Calculated properties

r2SCAN+SOC predicts that Be2PbS3 [P-3m1] has a density of states N(E) averaged over approximately EF ± 0.2 eV of 0.108 states/eV per atom.
HISS gives orthorhombic MnOs2Al3 [Cmmm] a computed Eg of 0.0 eV.